First-principles data

In$_{0.25}$Al$_{0.75}$Sb/AlAs$_{0.0625}$Sb$_{0.9375}$ on a (001) GaSb substrate by HSE06 with spin–orbit coupling → E$_c$(AlAs$_{0.0625}$Sb$_{0.9375}$) - E$_c$(In$_{0.25}$Al$_{0.75}$Sb) 0.014 eV, E$_v$(In$_{0.25}$Al$_{0.75}$Sb) - E$_v$(AlAs$_{0.0625}$Sb$_{0.9375}$) 0.226 eV, calculated bandgap of In$_{0.25}$Al$_{0.75}$Sb 1.262 eV, calculated bandgap of AlAs$_{0.0625}$Sb$_{0.9375}$ 1.502 eV
In$_{0.625}$Ga$_{0.375}$P$_{0.75}$Sb$_{0.25}$/In$_{0.5}$Al$_{0.5}$P$_{0.5}$Sb$_{0.5}$ on a (001) InAs$_{0.1875}$P$_{0.8125}$ substrate by HSE06 with spin–orbit coupling → E$_c$(In$_{0.5}$Al$_{0.5}$P$_{0.5}$Sb$_{0.5}$) - E$_c$(In$_{0.625}$Ga$_{0.375}$P$_{0.75}$Sb$_{0.25}$) 0.570 eV, E$_v$(In$_{0.625}$Ga$_{0.375}$P$_{0.75}$Sb$_{0.25}$) - E$_v$(In$_{0.5}$Al$_{0.5}$P$_{0.5}$Sb$_{0.5}$) 0.014 eV, calculated bandgap of In$_{0.625}$Ga$_{0.375}$P$_{0.75}$Sb$_{0.25}$ 0.848 eV, calculated bandgap of In$_{0.5}$Al$_{0.5}$P$_{0.5}$Sb$_{0.5}$ 1.432 eV
LaGaO$_3$/Na$_{0.5}$Ag$_{0.5}$Ta$_{0.75}$Nb$_{0.25}$O$_3$ on a (001) SrTiO$_3$ substrate by a dielectric-dependent hybrid with spin–orbit coupling (remark: this method failed a lab check: barrier for electrons) → E$_c$(Na$_{0.5}$Ag$_{0.5}$Ta$_{0.75}$Nb$_{0.25}$O$_3$) - E$_c$(LaGaO$_3$) -2.039 eV
Zn0.625Cd0.375S0.8125Se0.1875/MgS on GaAs(001) by HSE06 with spin–orbit coupling → E$_c$(MgS) - E$_c$(Zn$_{0.625}$Cd$_{0.375}$S$_{0.8125}$Se$_{0.1875}$) 0.930 eV, E$_v$(Zn$_{0.625}$Cd$_{0.375}$S$_{0.8125}$Se$_{0.1875}$) - E$_v$(MgS) 1.136 eV, calculated bandgap of Zn$_{0.625}$Cd$_{0.375}$S$_{0.8125}$Se$_{0.1875}$ 2.468 eV, calculated bandgap of MgS 4.534 eV
KTaO$_3$/K$_{0.5}$Na$_{0.5}$Ta$_{0.75}$Nb$_{0.25}$O$_3$ on a (001) SrTiO$_3$ substrate by a dielectric-dependent hybrid with spin–orbit coupling (remark: this method failed a lab check: barrier for electrons) → E$_c$(K$_{0.5}$Na$_{0.5}$Ta$_{0.75}$Nb$_{0.25}$O$_3$) - E$_c$(KTaO$_3$) -0.063 eV
β-AlGaO$_3$/β-Ga$_2$O$_3$ on a ($\bar{2}$01) β-Ga$_2$O$_3$ substrate by a dielectric-dependent hybrid with spin–orbit coupling → E$_c$(β-Ga$_2$O$_3$) - E$_c$(β-AlGaO$_3$) -0.850 eV, calculated bandgap of β-AlGaO$_3$ 6.054 eV, calculated bandgap of β-Ga$_2$O$_3$ 5.050 eV
MgS$_{0.1875}$Se$_{0.5}$Te$_{0.3125}$/ZnTe on a (110) GaSb substrate by HSE06 with spin–orbit coupling → E$_c$(ZnTe) - E$_c$(MgS$_{0.1875}$Se$_{0.5}$Te$_{0.3125}$) 0.235 eV, E$_v$(MgS$_{0.1875}$Se$_{0.5}$Te$_{0.3125}$) - E$_v$(ZnTe) -1.122 eV, calculated bandgap of MgS$_{0.1875}$Se$_{0.5}$Te$_{0.3125}$ 2.840 eV, calculated bandgap of ZnTe 1.953 eV
Zn0.25Mg0.75Se/ZnS0.3125Te0.6875 on InP(001) by HSE06 with spin–orbit coupling → E$_c$(ZnS$_{0.3125}$Te$_{0.6875}$) - E$_c$(Zn$_{0.25}$Mg$_{0.75}$Se) -0.030 eV, E$_v$(Zn$_{0.25}$Mg$_{0.75}$Se) - E$_v$(ZnS$_{0.3125}$Te$_{0.6875}$) -1.326 eV, calculated bandgap of Zn$_{0.25}$Mg$_{0.75}$Se 3.108 eV, calculated bandgap of ZnS$_{0.3125}$Te$_{0.6875}$ 1.752 eV
PbHfO3/KTa0.5Nb0.5O3 on KTa0.5Nb0.5O3(001) by a dielectric-dependent hybrid with spin–orbit coupling (remark: this method failed a lab check: barrier for electrons) → E$_c$(KTa$_{0.5}$Nb$_{0.5}$O$_3$) - E$_c$(PbHfO$_3$) -0.577 eV
Al$_{0.625}$Ga$_{0.375}$N/Al$_{0.0625}$Ga$_{0.9375}$N on a (0001) AlN substrate by HSE06 with spin–orbit coupling → E$_c$(Al$_{0.0625}$Ga$_{0.9375}$N) - E$_c$(Al$_{0.625}$Ga$_{0.375}$N) -0.695 eV, calculated bandgap of Al$_{0.625}$Ga$_{0.375}$N 4.692 eV, calculated bandgap of Al$_{0.0625}$Ga$_{0.9375}$N 3.453 eV
GaAs/AlP on a (001) GaAs substrate by HSE06 with spin–orbit coupling → E$_c$(AlP) - E$_c$(GaAs) -0.337 eV, E$_v$(GaAs) - E$_v$(AlP) 0.919 eV, calculated bandgap of GaAs 1.304 eV, calculated bandgap of AlP 1.886 eV
InSb/Cd$_{0.6875}$Mg$_{0.3125}$Se$_{0.125}$Te$_{0.875}$ on a (110) InSb substrate by HSE06 with spin–orbit coupling (remark: this method failed a lab check: barrier for electrons) → E$_c$(Cd$_{0.6875}$Mg$_{0.3125}$Se$_{0.125}$Te$_{0.875}$) - E$_c$(InSb) 0.544 eV
Hg$_{0.3125}$Zn$_{0.5625}$Mg$_{0.125}$S/Hg$_{0.0625}$Zn$_{0.9375}$S$_{0.5625}$Te$_{0.4375}$ on a (001) ZnSe substrate by HSE06 with spin–orbit coupling → E$_c$(Hg$_{0.0625}$Zn$_{0.9375}$S$_{0.5625}$Te$_{0.4375}$) - E$_c$(Hg$_{0.3125}$Zn$_{0.5625}$Mg$_{0.125}$S) 0.695 eV, E$_v$(Hg$_{0.3125}$Zn$_{0.5625}$Mg$_{0.125}$S) - E$_v$(Hg$_{0.0625}$Zn$_{0.9375}$S$_{0.5625}$Te$_{0.4375}$) -0.931 eV, calculated bandgap of Hg$_{0.3125}$Zn$_{0.5625}$Mg$_{0.125}$S 2.093 eV, calculated bandgap of Hg$_{0.0625}$Zn$_{0.9375}$S$_{0.5625}$Te$_{0.4375}$ 1.857 eV
BaTiO$_3$/KTa$_{0.5}$Nb$_{0.5}$O$_3$ on a (001) SrTiO$_3$ substrate by a dielectric-dependent hybrid with spin–orbit coupling (remark: this method failed a lab check: barrier for electrons) → E$_c$(KTa$_{0.5}$Nb$_{0.5}$O$_3$) - E$_c$(BaTiO$_3$) -0.316 eV
GaAs/In0.5Ga0.5As0.75P0.25 on GaAs(001) by HSE06 with spin–orbit coupling → E$_c$(In$_{0.5}$Ga$_{0.5}$As$_{0.75}$P$_{0.25}$) - E$_c$(GaAs) -0.224 eV, E$_v$(GaAs) - E$_v$(In$_{0.5}$Ga$_{0.5}$As$_{0.75}$P$_{0.25}$) -0.051 eV, calculated bandgap of GaAs 1.304 eV, calculated bandgap of In$_{0.5}$Ga$_{0.5}$As$_{0.75}$P$_{0.25}$ 1.030 eV
AlAs0.5625P0.4375/Al0.8125Ga0.1875As0.5625P0.4375 on GaAs(001) by HSE06 with spin–orbit coupling → E$_c$(Al$_{0.8125}$Ga$_{0.1875}$As$_{0.5625}$P$_{0.4375}$) - E$_c$(AlAs$_{0.5625}$P$_{0.4375}$) 0.096 eV, E$_v$(AlAs$_{0.5625}$P$_{0.4375}$) - E$_v$(Al$_{0.8125}$Ga$_{0.1875}$As$_{0.5625}$P$_{0.4375}$) -0.115 eV, calculated bandgap of AlAs$_{0.5625}$P$_{0.4375}$ 1.914 eV, calculated bandgap of Al$_{0.8125}$Ga$_{0.1875}$As$_{0.5625}$P$_{0.4375}$ 1.895 eV